DFT results

formula & space group & case & method & remark & result \\
\hline
clean C54-TiSi2(001) surface & - & MoO2Cl2 adsorbed on a full inhibitor layer of (dimethylamino)trimethylsilane (bound by SiMe3(NMe2) → SiC3H9* + C2H6N*; 1.3 per nm²), 1.57 nm² cell & optB88-vdW//r2SCAN+rVV10 & not checked against measurements; the slab has a lower form & molecular adsorption energy (negative if bound) -4.59 eV \\
Pd2Si & P-62m & palladium-on-silicon-site plus silicon monovacancy pair & RPBE + transition-state theory with r2SCAN vibrations & the same calculation in r2SCAN missed its lab check on diffusion in compounds; the vibrations may not be converged with the k-points; may not be converged with the cell's size; the crystal distorts easily, so it may depend on the cell; may be far off, as the crystal is nearly unstable & base-10 logarithm of the c-axis defect diffusivity in cm²/s at 300 °C -5.6 \\
MgO & Fm-3m & struck Mg lattice atom, bonded to 6 O, 184-atom cell at 0 K, kicked about 3° off [100], 3° from pointing at a bonded neighbour, on a line that passes 0.1 Å from the O atom 2.1 Å ahead & r2SCAN molecular dynamics & - & maximum excursion d_max of the primary knock-on atom (PKA) following a recoil of 74 eV 1.70 Å; maximum excursion d_max of the primary knock-on atom (PKA) following a recoil of 88.7 eV 1.86 Å; maximum excursion d_max of the primary knock-on atom (PKA) following a recoil of 106 eV 2.40 Å; maximum excursion d_max of the primary knock-on atom (PKA) following a recoil of 117 eV 4.47 Å; maximum excursion d_max of the primary knock-on atom (PKA) following a recoil of 128 eV 5.25 Å \\
bare (100) face of TiN & - & reaction BuNH2 → C4H10N* + H* (by C-H scission, with the H going to the surface's N; BuNH2 = butylamine), 1.16 nm² cell, gas at 10 Pa & transition-state theory on optB88-vdW//r2SCAN+rVV10 & r2SCAN+rVV10 missed its lab check on sticking probabilities; with estimated vibrations & log k (base 10, k in s⁻¹) for the surface reaction from the adsorbed state at 250 °C 0.5 \\
clean Cu(111) surface & - & tris(dimethylamino)silane adsorbed, 0.88 nm² cell & r2SCAN+rVV10 & - & molecular adsorption energy (negative if bound) -1.15 eV \\
amorphous InGaZnO4 of low density (5.24 g/cm³) & - & In atom (bonded to 5 O; 2.60 Å from the defect) at interstitial H (charge -1; as a hydroxyl; nearest metals Ga at 2.5 Å, In at 2.6 Å, Zn at 2.8 Å, In at 3.0 Å and In at 3.1 Å) & r²SCAN & not checked against measurements; a learned potential made the glass; metals trap two of the electrons, and in HSE06 such forms are almost never as stable as charge +1; without the cell's charged background, about 0.2 eV higher per unit of positive charge; with the core hole its sign may differ & initial-state ΔBE(In 1s) vs. the In mean in the defect-free film -0.22 eV; initial-state In 1s core-level shift (CLS) from the same atom's binding energy in the pristine structure 0.06 eV \\
gas-phase reaction Hf(NMe2)3(NEtMe) → Hf(NMe2)2(NEtMe) + NMe2 & - & - & a collision-limit estimate on ωB97M(2)//PBE0-D3(BJ) & not checked against measurements & maximum possible log10 k∞ at 200 °C, k∞ in s⁻¹ -24.1; maximum possible log10 k∞ at 300 °C, k∞ in s⁻¹ -16.4; maximum possible log10 k∞ at 400 °C, k∞ in s⁻¹ -11.0 \\
F-covered Al(110) at a coverage of 1.1 F atoms/nm², starting from the clean surface & - & reaction 1/2 F2(g) → F(surface), 0.90 nm² cell & r2SCAN+rVV10 & this method missed its lab check & mean ΔE_rxn from zero up to this coverage -4.56 eV \\
the gas-phase ion-pair formation e⁻ + TiO(OH)2 → TiO(OH)⁺ + OH⁻ + e⁻ & - & - & CCSD(T)//ωB97X-D3(BJ) & not checked against measurements; some of this molecule's thresholds have a large triples correction & thermochemical threshold at 0 K 10.67 eV \\
Co(CH2CHCH2)(CO)2···Si2H6 precursor complex on the gas-phase oxidative-addition pathway to Co(CH2CHCH2)(SiH3)2(CO)2 & - & singlet & ωB97X-D3(BJ) & - & breaking Si–Si bond length 2.33 Å; MBO(Si–Si), bond broken by the reaction 0.92; r(Co–Si) for the shorter of the bonds formed in the reaction 2.30 Å; Mayer BO of the shorter Co-Si bond created by the reaction 0.65; Co–Si bond length (longer bond formed by the reaction) 3.72 Å; cobalt–silicon Mayer bond order for the longer bond formed during the reaction 0.05 \\
β-N4Si3 & - & Sn_Si, charge -1, spin 1/2, about Cs symmetry, nucleus: N with 2 Si at 1.67 to 1.69 Å and 1 Sn at 2.05 Å, 2.05 Å from the atom with the most spin, mean of 2 alike & HSE06 & this charge is never the stable one & smallest-magnitude principal value of the ¹⁴N hyperfine tensor 44.4 MHz; ¹⁴N A-tensor eigenvalue of intermediate magnitude 44.6 MHz; A(¹⁴N) principal value (largest in magnitude) 61.6 MHz; core polarisation term of the ¹⁴N isotropic HFCC -4.82 MHz \\
elementary step AlHCl2* → AlHCl* + Cl* at the Al/Ni-terminated (110) surface of NiAl & - & - & RPBE//rev-vdW-DF2 & no saddle was found on the path & maximum energy along the proposed reaction path, relative to the adsorbed reactant 0.56 eV; maximum energy along the proposed reaction path, relative to the gas-phase reactant -0.61 eV \\
β-Ga2O3 & - & N_i, net spin 1 μB at charge +4 and 0 μB at charge +3 & HISS & the same atoms are lower as another defect; such values missed their lab check & luminescence band width at 0 K for capture of an electron by the defect with charge +4 0.71 eV \\
the gas-phase dissociative ionization e⁻ + MnMe(CO)2 → MnMe(CO)⁺ + CO + 2 e⁻ & - & - & r2SCAN-D4//ωB97X-D3(BJ) & not checked against measurements & thermochemical threshold at 0 K 7.64 eV \\
wurtzite ZnO doped with 25% Be on the cation sites & - & (0001) film at +3% biaxial strain, one quasi-random Zn36Be12O48 cell, single domain & PBEsol & the same calculation in r2SCAN+rVV10 missed its lab check & effective piezoelectric coefficient d33,f of a clamped film along the film normal 8.45 pm/V \\
Ni3Sn & Pmmn & r2SCAN structure, axes a < c < b & r2SCAN + SOC + Boltzmann transport with a constant mean free path & the same calculation in r2SCAN missed its lab check; the mean Hall coefficient's sign depends on the scattering that is assumed & 295 K ordinary Hall coeff. (low field, B along a, − for electrons, + for holes) -0.150 ×10⁻¹⁰ m³/C; ordinary R_H at 295 K (H ∥ b, low-field limit, negative if electron-like) -1.87 ×10⁻¹⁰ m³/C; ordinary part of the weak-field Hall coefficient at 295 K for H//c (R_H < 0 if electron-like) 0.693 ×10⁻¹⁰ m³/C; directionally averaged low-field Hall coefficient R_0 at T = 295 K -0.444 ×10⁻¹⁰ m³/C \\